Simulation summary

formula & symmetry & theory & formation energy [eV/atom] \\
\hline
Ca₄PAsBr₂ & P2/m, no. 10 & mBEEF & -1.8 \\